We ran rev-vdW-DF2 on 1T-PtS2 (-3.6% (0001) biaxial strain) and found that its lowest optical phonon at the zone centre (negative if imaginary) is 294.6 cm⁻¹. When ZrNb2 (Fd-3m) is calculated with GGA-PBEsol, the lowest optical phonon at the zone centre (negative if imaginary) is 106.8 cm⁻¹. We ran GGA-PBEsol on AuCuSn2 (P-3m1) and found that its lowest optical phonon at the zone centre (negative if imaginary) is 85.73 cm⁻¹. We ran vdW-DF-C09 on TaSe2 (P63/mmc) and found that its lowest optical phonon at the zone centre (negative if imaginary) is 18.61 cm⁻¹. We ran r²SCAN+D3(BJ) on Sc3In2N5 (I4/mmm) (+1.5% biaxial strain in the (001) plane, other dimensions held) and found that its lowest optical phonon at the zone centre (negative if imaginary) is 109.3 cm⁻¹. We ran PET-OMAD-S (machine-learned potential) on PtS (P42/mmc) (+1.8% [110]/[001] shear strain) and found that its lowest optical phonon at the zone centre (negative if imaginary) is 103.8 cm⁻¹. When CoAuAl6 (P-6m2) is calculated with PET-OMat-S (machine-learned potential), the lowest optical phonon at the zone centre (negative if imaginary) is -125.0 cm⁻¹. When FeCo5Pd2 (P3m1) is calculated with EAM (force field), the lowest optical phonon at the zone centre (negative if imaginary) is 42.60 cm⁻¹. We ran GGA-PBEsol on GeSiO4 (P21212) (+1.2% (100) biaxial strain) and found that its lowest optical phonon at the zone centre (negative if imaginary) is 231.9 cm⁻¹, its mean electronic relative permittivity is 4.029 and its long-wavelength refractive index (mean over directions) is 2.007. When CGeSi14 (P-42m) is calculated with PET-OMAD-S (machine-learned potential), the lowest optical phonon at the zone centre (negative if imaginary) is 96.23 cm⁻¹. We ran GGA-PBE on ZrTiO4 (Cmmm) (-2.4% equibiaxial strain in (100), other strain components zero) and found that its lowest optical phonon at the zone centre (negative if imaginary) is -50.37 cm⁻¹, its mean electronic relative permittivity is 6.374 and its long-wavelength refractive index (mean over directions) is 2.525. Experimentally, ZrTiO4 (Pbcn) has a refractive index of 2.2 (film, at 500 nm). When LiSnTeSe (R3m) is calculated with PET-OMat-S (machine-learned potential), the lowest optical phonon at the zone centre (negative if imaginary) is 77.40 cm⁻¹. We ran GGA-PBE on rocksalt BaS (uniaxially strained by -1% along [001]) and found that its lowest optical phonon at the zone centre (negative if imaginary) is 134.3 cm⁻¹ and its mean electronic relative permittivity is 4.824. In the lab, unstrained BaS (rock-salt, Fm-3m) shows an electronic permittivity of 4.64. When Al4Te2SeS (P3m1) (+1.5% biaxial strain in the (0001) plane) is calculated with CHGNet 0.3.0+D3(BJ) (machine-learned potential), the lowest optical phonon at the zone centre (negative if imaginary) is -25.75 cm⁻¹. When L12 TiPd3 (Pm-3m) is calculated with WC, the lowest optical phonon at the zone centre (negative if imaginary) is 153.1 cm⁻¹. When PtZnAl2 (P-3m1) is calculated with PET-OMAD-S (machine-learned potential), the lowest optical phonon at the zone centre (negative if imaginary) is 97.51 cm⁻¹.